With DFT-r2SCAN, we obtain for MnCo2Ga4 [R-3m] a largest atomic moment of 3.29 μB, a magnetisation of 0.00 T, a size of the spin polarisation at Fermi level of 0.00 % and a lead of parallel spins over the best other order of -21 meV per magnetic atom.
Calculations on Bi3TeS6(100) [P21/m] with DFT (LDA) yield a surface energy of 0.4 J/m².
Calculations on Y7In8GaTe16 [R-3m] with HSEsol yield a density of 5.97 g/cm³ and an energy above competing phases of 59 meV/atom.
Calculations on the (221) surface of A15 Mo3Ga [Pm-3n] with DFT-r2SCAN yield a surface energy of 3.0 J/m².
With r2SCAN+rVV10, we obtain for Pb8Sn7TaTe16 [Cm] a largest atomic moment of 1.64 μB, a magnetisation of 0.03 T, a size of the spin polarisation at Fermi level of 68 % and a lead of parallel spins over the best other order of 6 meV per magnetic atom.
Calculations on YCu9Sn2(101) [P4/mbm] with DFT-r2SCAN yield a surface energy of 1.4 J/m².
Calculations on Ta4NiAl(210) [P4/nbm] (nonmagnetic calculation) with DFT-r2SCAN yield a surface energy of 2.7 J/m².
Calculations on Y24Cu7MoO48 [P1] with r2SCAN+U yield a formation energy of -3.2 eV per atom.
Calculations on ordered Ga0.5Al0.5N(100) [Pna21] with r2SCAN+rVV10 yield a surface energy of 2.4 J/m².
With the RPA on parting layers (on PBEsol's orbitals, with r2SCAN+D4's spacing and relaxation), we obtain for MoTeSe [Pnma] an exfoliation energy by the RPA of 19.5 meV/Å².
Calculations on La5AgTe4 [C2/m] with DFT-HSE06 yield a calculated band gap of 0.0 eV.
With r2SCAN+rVV10, we obtain for CdInAsTe(11-20) [R3m] an ionization potential of 5.3 eV.
With a search for surface states (r2SCAN), we obtain for Be2GeSiN4 [Pmn21] a calculated part of the gap that surface states fill of 0.14 eV, a calculated reach of filled surface states into the gap of 0.00 eV and a calculated reach of empty surface states into the gap of 0.14 eV.
With r2SCAN, at 300 K, we obtain for CdSiN2 [Pna21] a density-of-states mass of the electrons of 0.33 mₑ and a density-of-states mass of the holes of 2.31 mₑ.
Calculations on Tl3GdI6 [C2] with DFT-r2SCAN (remark: the magnetic order is undecided) yield a net magnetic moment of 0.7 μB per atom.
With DFT-PBEsol, we obtain for Ti2CuGa [P4/mmm] a volume of 14 Å³ per atom.
Calculations on Ga15HfSe40 [P1] with r2SCAN+rVV10 yield a formation energy of -0.5 eV per atom.
With r2SCAN+rVV10, we obtain for Hg2NpO4 [P-1] a shear modulus of 20 GPa and a Young's modulus of 52 GPa.
Calculations on Cs3Eu4CdMo8O32 [P1] with DFT-HSE06 yield a calculated band gap of 0.0 eV.
Calculations on Mg18Hg17AlS36 [C2] with r2SCANh yield a net magnetic moment of 0.0 μB per atom.
With DFT-r2SCAN, we obtain for the (010) surface of Y2Ir [Pnma] (remark: on (010), C next to Y, H to Ir and Y) a barrier to splitting gaseous CH4 in r2SCAN of 0.77 eV, a barrier to splitting adsorbed CH4 in r2SCAN of 0.92 eV, a transition-state energy for splitting CH4 in r2SCAN of 0.77 eV and an energy of CH4's fragments side by side in r2SCAN of -0.55 eV.
Calculations on an Y_i center in YBiO3 [R3c] with r2SCAN, against HSE06's band edges yield a defect's deepest level, from the nearer band edge of 1.52 eV.
Calculations on ZnInGeAs3 [Cm] with DFT-r2SCAN yield a density of 5.39 g/cm³, an energy above competing phases of 26 meV/atom, a cohesive energy of 2.97 eV/atom and a states at Fermi level of 0.00 per eV per atom.
Calculations on beta-Y2Si2O7 [C2/m] with DFT-r2SCAN yield a formation energy of -3.5 eV per atom.